| formula | space group | system | theory | remark | result |
|---|---|---|---|---|---|
| Pt₂Co₃ | P3̄m1, no. 164 | -1.5% biaxial strain in the (0001) plane | PBEsol+SOC | - | average DOS within approximately ±0.2 eV of the Fermi level 0.924 states/eV per atom; maximum site-projected spin moment 1.798 μB; maximum absolute local orbital moment 0.093 μB |
| MnBaAs | P4/nmm, no. 129 | at 4.5 GPa | PBEsol+SOC | - | magnetic moment per atom 0.63 Bohr magnetons per atom |
| Ga₃Fe | P4₂/mnm, no. 136 | -1.5% uniaxial strain along [100] | GGA-PBEsol | - | reciprocal of the direction-averaged inverse hole effective mass 1.544 m₀; strain energy per atom 1.864 meV atom⁻¹; axial stress under uniaxial loading (tensile positive) -2.513 GPa |
| LaNiBi | P63/mmc | - | PET-OMat-S (machine-learned potential) | - | K_0 71 GPa |
| Pb3HgTe4 | P4/mmm | at 2 GPa | SCAN | - | optical reflectivity at a wavelength of 589 nm 64.11 %; n(193 nm) 1.296; extinction coefficient at 193 nm 1.268 |
| Cu₃Co | Cmmm, no. 65 | - | GGA-PBEsol | - | average DOS within approximately ±0.2 eV of the Fermi level 0.711 states/eV per atom; mean Fermi speed 3.344 10⁵ m/s; near-E_F spin polarization -48.20 %; G_H 71.57 GPa; Young's modulus (Voigt–Reuss–Hill average) 189.6 GPa; maximum site-projected spin moment 1.322 μB |
| ordered Ge₀.₁₂₅Si₀.₈₇₅ | P4̄m2, no. 115 | - | r²SCAN | - | G_H 67.82 GPa; Young's modulus (Voigt–Reuss–Hill average) 164.0 GPa; c11 192.9 GPa; c12 30.58 GPa; c13 59.23 GPa |
| HgCdSSe | Ima2, no. 46 | +1% biaxial strain in the (001) plane | B3LYP | - | calculated minimum direct energy gap 1.115 eV |
| HgCu₂GeSe₂Te₂ | P1, no. 1 | - | r²SCAN | - | energy relative to the Fmm2 ordering -1.760 meV atom⁻¹ |
| Ga₅In₃Sb₅As₃ | Pmm2, no. 25 | +1.5% biaxial strain in the (100) plane, other dimensions held | r²SCAN | - | average nearest-neighbour interatomic distance 2.647 Å; shortest Ga–neighbor distance in the first coordination shell 2.555 Å; longest Ga–neighbour distance in the first coordination sphere 2.687 Å |
| CdPb₃Se₄ | P4/mmm, no. 123 | -1.5% uniaxial strain along [110] | GFN1-xTB (tight binding) | - | strain energy per atom 3.902 meV atom⁻¹; axial stress under uniaxial loading (tensile positive) -3.378 GPa |
| C8H26Al2N4 | P-1 | - | r²SCAN+D3(BJ) | - | longest Al–neighbour distance in the first coordination sphere 1.589 Å |
| Ti₂SnPb₃O₉ | Pm, no. 6 | - | GGA-PBEsol | - | V/N 12.9 Å^3/atom |
| Hg₃SnSe₄ | I4̄2m, no. 121 | - | PBEsol+D3(BJ) | doubtful: it includes the strain energy of another functional's geometry | E_form -0.10 eV per atom |
| AlIn₂YN₄ | P4/mmm, no. 123 | - | r²SCAN0 | - | calculated E_g 2.11 eV |
| Bi2O2Te | I4/mmm | - | HSE | doubtful | calculated E_g 0.39 eV |